Computed values

crystal, space group, case, functional, result
Cu2MnGeSe4, I-42m, "neutral Li interstitial, 32-atom cell", PBEsol+DMFT, largest lasting moment of a d shell in the paramagnet 4.375 μB; largest instantaneous moment of a d shell 4.424 μB
Co1 Ni5 (101) surface, "P4/mmm, No. 123", film thickness 4.8 Å, PBEsol+DMFT, largest lasting moment of a d shell in the paramagnet 1.356 μB; largest instantaneous moment of a d shell 1.791 μB; mass enhancement of the quasiparticles 3.647
Ba1 Cr1 Cu1 Te3, "P2_1/m, No. 11", -, PBEsol+DMFT, largest lasting moment of a d shell in the paramagnet 3.442 μB; largest instantaneous moment of a d shell 3.630 μB
full-Heusler MnCo2Ge, -, -, PBEsol+DMFT, largest lasting moment of a d shell in the paramagnet 3.368 μB; largest instantaneous moment of a d shell 3.553 μB
Mo3 S3 Se2 Te1, "P3m1, No. 156", -, PBEsol+DMFT, largest lasting moment of a d shell in the paramagnet 0.014 μB; largest instantaneous moment of a d shell 1.755 μB
HP-Bi2O3, "P31c, No. 159", "palladium-for-bismuth substitution (Pd_Bi) (5-fold site), with 6.25% palladium", PBEsol+DMFT, largest lasting moment of a d shell in the paramagnet 0.760 μB; largest instantaneous moment of a d shell 1.194 μB
Mn1 Ni1 Se3, "R-3, No. 148", -, PBEsol+DMFT, largest lasting moment of a d shell in the paramagnet 2.918 μB; largest instantaneous moment of a d shell 3.228 μB
As1 Ni1 Zn1 (001) surface, "P4/nmm, No. 129", film thickness 11.0 Å, PBEsol+DMFT, largest lasting moment of a d shell in the paramagnet 0.073 μB; largest instantaneous moment of a d shell 0.956 μB; mass enhancement of the quasiparticles 1.223
Ca1 Cr2 Se4, "P2/m, No. 10", "manganese-for-chromium substitution (Mn_Cr) (site 2 of 2), 1 of 8 replaced", PBEsol+DMFT, largest lasting moment of a d shell in the paramagnet 4.157 μB; largest instantaneous moment of a d shell 4.251 μB
CsCl-type ScCo, -, "iridium-for-cobalt substitution (Ir_Co), 1 of 16 replaced", PBEsol+DMFT, largest lasting moment of a d shell in the paramagnet 0.215 μB; largest instantaneous moment of a d shell 1.386 μB
Ba6 Ni5 O15, "R32, No. 155", "calcium-for-barium substitution (Ca_Ba) (8-fold site), 1 of 6 replaced", PBEsol+DMFT, largest lasting moment of a d shell in the paramagnet 1.920 μB; largest instantaneous moment of a d shell 1.949 μB
Fe5Sn, P-3m1, "neutral Sn-on-Fe antisite (next to 12 Fe and 2 Sn), 36-atom cell", PBEsol+DMFT, largest lasting moment of a d shell in the paramagnet 2.268 μB; largest instantaneous moment of a d shell 2.572 μB
Cl6 Ge2 Mn1, "C2/m, No. 12", "neutral chlorine vacancy (V_Cl) (1-fold site), cell size N_atoms = 27", PBEsol+DMFT, largest lasting moment of a d shell in the paramagnet 4.876 μB; largest instantaneous moment of a d shell 4.888 μB
Mo1 Se8 Ti2 Zr1, "C2/m, No. 12", "two-dimensional (2D) nanosheet, 2 ML", PBEsol+DMFT, largest lasting moment of a d shell in the paramagnet 1.242 μB; largest instantaneous moment of a d shell 2.123 μB
Ir3 Rh2 (110) surface, "I4/mmm, No. 139", film thickness 3.8 Å, PBEsol+DMFT, largest lasting moment of a d shell in the paramagnet 0.179 μB; largest instantaneous moment of a d shell 1.304 μB; mass enhancement of the quasiparticles 1.096
Fe2 Ni2 Pt1, "P4mm, No. 99", -, PBEsol+DMFT, largest lasting moment of a d shell in the paramagnet 2.433 μB; largest instantaneous moment of a d shell 2.719 μB
Rh5Ni4, I4/mmm, "(001) surface, 3.6 Å film", PBEsol+DMFT, largest lasting moment of a d shell in the paramagnet 0.461 μB; largest instantaneous moment of a d shell 1.293 μB; mass enhancement of the quasiparticles 1.869
C4 Cr1 Ti3, "R-3m, No. 166", "neutral titanium vacancy (V_Ti) (site 2 of 2), cell size N_atoms = 32", PBEsol+DMFT, largest lasting moment of a d shell in the paramagnet 0.676 μB; largest instantaneous moment of a d shell 1.999 μB
Nb1 W1 (111) surface, "Fd-3m, No. 227", film thickness 11.1 Å, PBEsol+DMFT, largest lasting moment of a d shell in the paramagnet 0.204 μB; largest instantaneous moment of a d shell 1.793 μB; mass enhancement of the quasiparticles 1.072
Pd4 Zr3, "R-3, No. 148", "zinc-for-palladium substitution (Zn_Pd) (site 2 of 3), 1 of 16 replaced", PBEsol+DMFT, largest lasting moment of a d shell in the paramagnet 0.020 μB; largest instantaneous moment of a d shell 0.819 μB
Al5 Ti1, "Cmmm, No. 65", -, PBEsol+DMFT, largest lasting moment of a d shell in the paramagnet 0.192 μB; largest instantaneous moment of a d shell 1.675 μB; mass enhancement of the quasiparticles 1.087
B20 RuGe, P213, -, PBEsol+DMFT, largest lasting moment of a d shell in the paramagnet 0.078 μB; largest instantaneous moment of a d shell 1.467 μB
Co1 Ni1 Pt2, "I4/mmm, No. 139", -, PBEsol+DMFT, largest lasting moment of a d shell in the paramagnet 1.528 μB; largest instantaneous moment of a d shell 1.893 μB; mass enhancement of the quasiparticles 2.775
C4 Cr1 Nb1 Ta2, "R3m, No. 160", "hafnium-for-niobium substitution (Hf_Nb), 1 of 4 replaced", PBEsol+DMFT, largest lasting moment of a d shell in the paramagnet 1.577 μB; largest instantaneous moment of a d shell 2.375 μB
Co2 Se2 Tl1, "I4/mmm, No. 139", -, PBEsol+DMFT, largest lasting moment of a d shell in the paramagnet 0.507 μB; largest instantaneous moment of a d shell 1.530 μB; mass enhancement of the quasiparticles 1.701
La4Ni3CO7, Immm, far pair, PBEsol+DMFT, largest lasting moment of a d shell in the paramagnet 0.606 μB; largest instantaneous moment of a d shell 1.080 μB
ordered Hf1.75Ti0.25TaFe, "C2/m, No. 12", -, PBEsol+DMFT, largest lasting moment of a d shell in the paramagnet 0.622 μB; largest instantaneous moment of a d shell 1.784 μB; mass enhancement of the quasiparticles 1.520
D022 TaAl3, -, "manganese-for-tantalum substitution (Mn_Ta), with 20% manganese", PBEsol+DMFT, largest lasting moment of a d shell in the paramagnet 2.152 μB; largest instantaneous moment of a d shell 2.626 μB
Al2 C2 Cr1 Nb3, "P3m1, No. 156", -, PBEsol+DMFT, largest lasting moment of a d shell in the paramagnet 0.320 μB; largest instantaneous moment of a d shell 1.972 μB; mass enhancement of the quasiparticles 1.184
MgVO3, Cmcm, "As substituting for V, 1 in 6", PBEsol+DMFT, largest lasting moment of a d shell in the paramagnet 1.013 μB; largest instantaneous moment of a d shell 1.589 μB
Mn3ZnC2, P63/mmc, -, PBEsol+DMFT, largest lasting moment of a d shell in the paramagnet 1.485 μB; largest instantaneous moment of a d shell 2.328 μB
Co2 Si2 Zr1, "I4/mmm, No. 139", -, PBEsol+DMFT, largest lasting moment of a d shell in the paramagnet 0.125 μB; largest instantaneous moment of a d shell 1.354 μB; mass enhancement of the quasiparticles 1.229